{"compound": "SiH3SiHSiH3 on Si-terminated Mo3Si(110) with 3.7 preadsorbed PF3 per nm²", "system": "simulation cell of 1.35 nm² in the surface plane", "method": "RPBE//rev-vdW-DF2", "remark": "the same calculation in rev-vdW-DF2 missed its lab check on clean surfaces; the layer rearranges into a higher form than its reference, and a lower one may exist", "reaction energy of formation from gaseous SiH4 and gaseous H2 [eV]": 0.46}
{"compound": "amorphous In-Ga-O with In:Ga = 1:1", "system": "O atom (of a hydroxyl; neighbours Ga at 1.90 Å (which has 5 O), In at 2.08 Å (5 O); H at 0.966 Å; 0.97 Å from the defect) at interstitial H (charge +1; as a hydroxyl; nearest metals In at 2.5 Å, Ga at 2.5 Å, Ga at 2.7 Å, Ga at 3.1 Å and Ga at 3.1 Å), broadening of 1 eV, energy axis shifted so the ZnO peak matches experiment", "method": "r2SCAN with a full core hole", "remark": "such values missed their lab check; a learned potential made the glass; includes a lasting rearrangement of the glass", "O K-edge onset energy (σ = 0.25 Mb) [eV]": 533.74, "center of gravity of the O K-edge absorption from 528 to 548 eV [eV]": 539.53, "location of the 1st of 2 maxima in the O K-edge absorption cross-section [eV]": 536.2, "E_peak (O K-edge XAS, 2nd of 2 peaks) [eV]": 547.3}
{"compound": "2H-MoS2", "space_group": "P63/mmc", "system": "C on Mo's site, in the growth that favours it most, with chemical potentials relative to the elements of 0 eV for C and -2.97 eV for Mo", "method": "r2SCAN+rVV10 with HSE06 band edges", "remark": "an unsure finite-size correction; not checked against measurements", "energy of formation for net charge -3 with the electron chemical potential at the VBM [eV]": 8.45}
{"compound": "clean Al(111) + 3.6 F/nm²", "system": "recoil ejection of F from the surface, outermost F coordinated to 1 Al of the surface, one run after a 7.732 eV kick straight out along the normal, lateral cell area 0.83 nm², 0 K", "method": "r2SCAN molecular dynamics", "restoring force on F at 6.33 fs [eV/Å]": 4.07, "restoring force on F at 13.78 fs [eV/Å]": 3.21, "restoring force on F at 21.23 fs [eV/Å]": 2.34, "restoring force on F at 32.03 fs [eV/Å]": 1.49, "restoring force on F at 44.91 fs [eV/Å]": 0.67, "restoring force on F at 59.46 fs [eV/Å]": 0.33}
{"compound": "reactant complex of the gas-phase protolysis MoO2(acac)2 + CH3OH → MoO2(CH3O)(acac) + Hacac", "system": "singlet; Hacac: acetylacetone (enol), acac: acetylacetonate", "method": "PBE0-D3(BJ)//ωB97X-D3(BJ)", "remark": "not checked against measurements", "H − H(separated reactants) at 298 K [kJ mol⁻¹]": -35.4}
{"compound": "amorphous In-Ga-Zn-O (In:Ga:Zn = 10:1:1)", "system": "H atom (neighbours In at 1.90 Å (which has 5 O), In at 2.00 Å (3 O); nearest O at 2.58 and 2.67 Å) at an O vacancy with one H 2.1 Å away (charge -1; as H on metal; the missing O was bonded to 3 In and 1 Zn; the metals nearest to the vacant site are In at 1.6 Å, In at 1.8 Å, Zn at 2.4 Å, In at 2.8 Å and In at 3.5 Å)", "method": "r2SCAN", "remark": "such values missed their lab check, which had only other elements; a learned potential made the glass; it may ionize in a larger cell; metals trap two of the electrons, and in HSE06 such forms are almost never as stable as charge +1", "²H C_Q [MHz]": 0.055, "electric-field-gradient (EFG) asymmetry η": 0.15}
{"compound": "MoO2Br2* + H* ⟶ MoO2Br* + HBr* over the Si-terminated tetragonal-phase MoSi2(112) slab precovered with 7.3 H atoms per nm²", "system": "simulation cell of 1.24 nm² in the surface plane", "method": "RPBE//rev-vdW-DF2", "remark": "the surface itself rearranges; the layer rearranges into a higher form than its reference, and a lower one may exist; the clean surface's value is doubtful", "change in transition-state energy from the clean surface, with both energies relative to the gas [eV]": 0.79}
{"compound": "amorphous Ga-Zn oxide (Ga:Zn = 1:1)", "system": "Zn atom (bonded to 4 O; to 3 O without the defect; 2.59 Å from the defect) at interstitial H (charge +1; as a hydroxyl; nearest metals Ga at 2.4 Å, Ga at 2.4 Å, Zn at 2.5 Å, Zn at 2.6 Å and Zn at 2.9 Å)", "method": "r2SCAN", "remark": "not checked against measurements; a learned potential made the glass; without the cell's charged background, about 0.2 eV higher per unit of positive charge; with the core hole its sign may differ", "initial-state Zn 1s binding energy relative to the average for zinc in the defect-free film [eV]": 0.58, "initial-state Zn 1s core-level binding energy shift relative to the same atom in the defect-free structure [eV]": -0.05}
{"compound": "zinc-blende GaAs", "space_group": "F-43m, No. 216", "system": "complex formed by the As vacancy and H at an interstitial site, spin moment 0 μB at q = 0, 1 μB at q = -1, metastable structure at q = 0 and -1", "method": "DD-r2SCAN", "remark": "one charge is never the lowest (negative U); from an extrapolated curve; such values missed their lab check", "structural relaxation energy of the q = -1 state from the atomic positions of the q = 0 state [eV]": 0.45, "Huang–Rhys factor on the q = -1 potential energy surface, starting from the q = 0 structure": 34}
{"compound": "Mg in place of Al in the a-Al2O3 stack between Mo(110) electrodes, with an added 6.2 O/nm²", "system": "interface #2, 9.4 Å from the electrode's outermost atomic layer, in amorphous Al2O3, CN = 4 (O), 8.9×10¹³/cm²", "method": "HSE06", "remark": "one site in one model; a lone defect's would differ; a hybrid's energy for a metal is a doubtful reference; not checked against measurements", "formation energy at the electrode's Fermi level (against hcp Mg and fcc Al) [eV]": 1.15}
{"compound": "diamond(111) with a full monolayer of H on the top C atoms, one each", "system": "etch step (*C)2CH2 + H(g) → (*C)CH3 + *C• (H• breaking the C-C back bond; once the site has reacted with 1 H2), lateral cell area of 0.88 nm²", "method": "transition-state theory on rev-vdW-DF2//r2SCAN+rVV10", "remark": "r2SCAN+rVV10 missed its lab check on barriers; semilocal DFT tends to lower or remove radicals' barriers", "lg(r/s⁻¹) per free surface site at 25 °C, starting from the gas at a pressure of 1 Torr": -8.1, "lg(r/s⁻¹) per free surface site at 250 °C, starting from the gas at a pressure of 1 Torr": -2.4, "lg(r/s⁻¹) per free surface site at 600 °C, starting from the gas at a pressure of 1 Torr": 0.6, "log10 of the surface reaction rate constant in s⁻¹ at 25 °C, from the adsorbed state": -3.1}
{"compound": "splitting of surface-bound SiCl4 into adsorbed SiCl3 and one chlorine adatom on the silicon-terminated (10-12) face of NbSi2 precovered with 5.2 iodine atoms per square nanometer", "system": "simulation cell of 1.53 nm² in the surface plane", "method": "rev-vdW-DF2", "remark": "this method missed its lab check on clean surfaces' barriers; the surface itself rearranges", "activation energy (E_a) relative to the adsorbed reactant state [eV]": 1.21, "E_a,app (from the gas-phase reactant) [eV]": 0.75, "change in transition-state energy from the clean surface, with both energies relative to the gas [eV]": 0.71}
{"compound": "bcc-Mo Σ11[1-10](113) STGB with Sn impurities", "system": "solute in place of Mo, solute density per area 1.01 nm⁻²", "method": "PBEsol + Landauer transport", "remark": "the same calculation in r2SCAN missed its lab check on pure metals' clean boundaries; may not be converged; the boundary changed form in its last relaxation", "solute-induced increase in specific grain boundary resistance [fΩ m²]": 0.017, "specific resistance [fΩ m²]": 0.834, "mean probability of electron backscattering at the interface [%]": 51.2, "Landauer G/A [×10¹⁵ S/m²]": 0.6145}
{"compound": "reaction Co(acac)3* → Co(acac)2* + acac* on Si-terminated CoSi2(111) precovered with 4.0 Si per nm²", "system": "1.49 nm² cell, acac: acetylacetonate", "method": "RPBE//rev-vdW-DF2", "remark": "DFT didn't follow the whole path; the reactant is unbound in this method, so this means little", "activation energy (E_a) relative to the adsorbed reactant state [eV]": 0.13}
{"compound": "gas-phase reaction Ta(OH)3Cl2 + H2O → Ta(OH)4Cl + HCl", "method": "transition-state theory with Eckart tunneling on CCSD(T)//ωB97X-D3(BJ)", "remark": "the same calculation in ωB97M-V missed its lab check on rates; its basis overbinds saddles with such heavy atoms, so the barrier is probably too low", "log10 of the high-pressure-limit rate constant (cm³ molecule⁻¹ s⁻¹) at 100 °C": -14.8, "log10 of the high-pressure-limit rate constant (cm³ molecule⁻¹ s⁻¹) at 200 °C": -14.5, "log10 of the high-pressure-limit rate constant (cm³ molecule⁻¹ s⁻¹) at 300 °C": -14.3, "log10 of the high-pressure-limit rate constant (cm³ molecule⁻¹ s⁻¹) at 400 °C": -14.1}
{"compound": "theta-Al2O3", "space_group": "C2/m, No. 12", "system": "complex formed by Ga on the Al site and the O vacancy, charge +1, spin 1/2, on the Al site with 4 O at a mean 1.77 Å and the O site with 3 Al at a mean 1.83 Å, about Cs symmetry, nucleus: O with 2 Al at 1.75 to 1.87 Å and 1 Ga at 1.83 Å, 1.83 Å from the atom with the most spin, mean of 2 alike", "method": "r2SCAN on HSE06 geometries", "remark": "this charge is never the stable one", "electric quadrupole interaction constant eQV_zz/h of O-17 [MHz]": 4.93, "atomic spin population (Voronoi partitioning) [electrons]": 0.067}